{"compound": "CaSrO2", "space_group": "No. 164", "method": "MACE-MPA-0 (machine-learned potential)", "energy of formation [eV per atom]": -2.85}